Calculated properties

gaseous RuOBr⁻ (quintet, anion of: bromooxoruthenium) was studied in ωB97M-V//ωB97X-D3(BJ), where its electronic energy of the triplet relative to the quintet equals 0.26 eV.

Within PBE0-D3(BJ)//ωB97X-D3(BJ), gaseous MoCl(NMe2) (name: chloro(dimethylamido)molybdenum) is found to have an electronic energy of the triplet relative to the quintet of 0.82 eV.

Within r²SCAN-D4//ωB97X-D3(BJ), gaseous RuI⁻ (quintet, anion of: ruthenium monoiodide) (remark: the triplet is spin-contaminated, so the true gap may differ much) is found to have an electronic energy of the triplet relative to the quintet of 0.34 eV.

Within ωB97M-V//ωB97X-D3(BJ), gaseous Co(tBu-dad)⁻ (quintet, anion of: (1,4-di-tert-butyl-1,4-diazabutadiene)cobalt) (remark: the triplet is spin-contaminated, so the true gap may differ much; a ground state's spin is unsure) is found to have an electronic energy of the triplet relative to the quintet of 0.06 eV.

gaseous IrS⁺ (quintet, cation of: iridium monosulfide) was studied in r²SCAN-D4//ωB97X-D3(BJ) (remark: the triplet is spin-contaminated, so the true gap may differ much), where its electronic energy of the triplet relative to the quintet equals 0.42 eV.

gaseous MnCp(OH)⁺ (quintet, cation of: (cyclopentadienyl)(hydroxo)manganese) was studied in B2GP-PLYP-D3(BJ)//ωB97X-D3(BJ) (remark: spin-contaminated), where its electronic energy of the triplet relative to the quintet equals 0.42 eV.

Within B2GP-PLYP-D3(BJ)//ωB97X-D3(BJ), gaseous V(OiPr) (name: isopropoxovanadium) (remark: the triplet is spin-contaminated, so the true gap may differ much) is found to have an electronic energy of the triplet relative to the quintet of 0.38 eV.

gaseous WH2F⁻ (quintet, anion of: fluorodihydridotungsten) was studied in r²SCAN-D4//ωB97X-D3(BJ), where its electronic energy of the triplet relative to the quintet equals 0.34 eV.

Within B2GP-PLYP-D3(BJ)//ωB97X-D3(BJ), gaseous CoCl2(NH2) (name: amidodichlorocobalt) (remark: the triplet is spin-contaminated, so the true gap may differ much; an electronic state is unsure) is found to have an electronic energy of the triplet relative to the quintet of 0.07 eV.

Within r²SCAN-D4//ωB97X-D3(BJ), gaseous Ru(NH3) (name: ammineruthenium) (remark: the triplet is spin-contaminated, so the true gap may differ much; a ground state's spin is unsure) is found to have an electronic energy of the triplet relative to the quintet of 0.06 eV.

gaseous WBr2 (name: tungsten dibromide) was studied in r²SCAN-D4//ωB97X-D3(BJ), where its electronic energy of the triplet relative to the quintet equals 0.72 eV.

Within PBE0-D3(BJ)//ωB97X-D3(BJ), gaseous RuF2(OH)⁻ (quintet, anion of: difluoro(hydroxo)ruthenium) (remark: a ground state's spin is unsure) is found to have an electronic energy of the triplet relative to the quintet of 0.02 eV.

gaseous WCl(NH2) (name: amidochlorotungsten) was studied in B2GP-PLYP-D3(BJ)//ωB97X-D3(BJ) (remark: a ground state's spin is unsure), where its electronic energy of the triplet relative to the quintet equals 0.21 eV.

Within r²SCAN-D4//ωB97X-D3(BJ), gaseous RuCp⁻ (quintet, anion of: (cyclopentadienyl)ruthenium) (remark: a ground state's spin is unsure) is found to have an electronic energy of the triplet relative to the quintet of 0.07 eV.

Within B2GP-PLYP-D3(BJ)//ωB97X-D3(BJ), gaseous WClBr (name: bromochlorotungsten) (remark: a ground state's spin is unsure) is found to have an electronic energy of the triplet relative to the quintet of 0.20 eV.

Within B2GP-PLYP-D3(BJ)//ωB97X-D3(BJ), gaseous WCl2Br⁻ (quintet, anion of: bromodichlorotungsten) (remark: the triplet is spin-contaminated, so the true gap may differ much) is found to have an electronic energy of the triplet relative to the quintet of 0.52 eV.

gaseous W(PF3) (name: (trifluorophosphine)tungsten) was studied in r²SCAN-D4//ωB97X-D3(BJ) (remark: the triplet is spin-contaminated, so the true gap may differ much; a ground state's spin is unsure), where its electronic energy of the triplet relative to the quintet equals 0.40 eV.

gaseous V(NMe2)2⁻ (quintet, anion of: bis(dimethylamido)vanadium) was studied in PBE0-D3(BJ)//ωB97X-D3(BJ) (remark: the triplet is spin-contaminated, so the true gap may differ much; a ground state's spin is unsure), where its electronic energy of the triplet relative to the quintet equals 0.21 eV.

gaseous Fe(iPr-amd)⁻ (quintet, anion of: (N,N'-diisopropylacetamidinato)iron) was studied in r²SCAN-D4//ωB97X-D3(BJ) (remark: the triplet is spin-contaminated, so the true gap may differ much), where its electronic energy of the triplet relative to the quintet equals 0.65 eV.

gaseous RuMe⁺ (quintet, cation of: methylruthenium) was studied in r²SCAN-D4//ωB97X-D3(BJ) (remark: a ground state's spin is unsure), where its electronic energy of the triplet relative to the quintet equals 0.37 eV.

gaseous V(OMe) (name: methoxovanadium) was studied in ωB97M-V//ωB97X-D3(BJ) (remark: the triplet is spin-contaminated, so the true gap may differ much), where its electronic energy of the triplet relative to the quintet equals 0.31 eV.

gaseous FeI2(CO)2 (name: dicarbonyldiiodoiron) was studied in ωB97M-V//ωB97X-D3(BJ) (remark: a ground state's spin is unsure), where its electronic energy of the triplet relative to the quintet equals 0.30 eV.

gaseous Mo(PMe3)2 (name: bis(trimethylphosphine)molybdenum) was studied in r²SCAN-D4//ωB97X-D3(BJ), where its electronic energy of the triplet relative to the quintet equals 0.03 eV.

gaseous CoOI2⁻ (quintet, anion of: diiodooxocobalt) was studied in ωB97M-V//ωB97X-D3(BJ) (remark: the triplet is spin-contaminated, so the true gap may differ much), where its electronic energy of the triplet relative to the quintet equals 0.52 eV.

gaseous ReO⁺ (quintet, cation of: rhenium monoxide) was studied in ωB97M-V//ωB97X-D3(BJ) (remark: a ground state's spin is unsure), where its electronic energy of the triplet relative to the quintet equals 0.00 eV.

Within PBE0-D3(BJ)//ωB97X-D3(BJ), gaseous RuOI⁻ (quintet, anion of: iodooxoruthenium) is found to have an electronic energy of the triplet relative to the quintet of 0.44 eV.

Within r²SCAN-D4//ωB97X-D3(BJ), gaseous OsS (name: osmium monosulfide) (remark: the triplet is spin-contaminated, so the true gap may differ much) is found to have an electronic energy of the triplet relative to the quintet of 0.11 eV.

Within r²SCAN-D4//ωB97X-D3(BJ), gaseous OsI3⁻ (quintet, anion of: osmium triiodide) is found to have an electronic energy of the triplet relative to the quintet of 0.52 eV.

gaseous ReCl3 (name: rhenium trichloride) was studied in PBE0-D3(BJ)//ωB97X-D3(BJ), where its electronic energy of the triplet relative to the quintet equals 0.28 eV.

gaseous FeH2(CO) (name: carbonyldihydridoiron) was studied in ωB97M-V//ωB97X-D3(BJ) (remark: a ground state's spin is unsure), where its electronic energy of the triplet relative to the quintet equals 0.22 eV.

Within ωB97M-V//ωB97X-D3(BJ), gaseous Mo(dmae)2 (name: bis(2-dimethylaminoethoxo)molybdenum) (remark: a ground state's spin is unsure) is found to have an electronic energy of the triplet relative to the quintet of 0.11 eV.

gaseous RuMeCl (name: chloro(methyl)ruthenium) was studied in ωB97M-V//ωB97X-D3(BJ) (remark: a ground state's spin is unsure), where its electronic energy of the triplet relative to the quintet equals 0.06 eV.